Computed values

YZnGa [P63/mmc] by r²SCAN -> imaginary part of the dielectric constant due to interband transitions at 0.5 eV 128, imaginary part of the dielectric constant due to interband transitions at 0.75 eV 32, imaginary part of the dielectric constant due to interband transitions at 1 eV 18, imaginary part of the dielectric constant due to interband transitions at 1.25 eV 21, imaginary part of the dielectric constant due to interband transitions at 1.5 eV 24, imaginary part of the dielectric constant due to interband transitions at 2 eV 12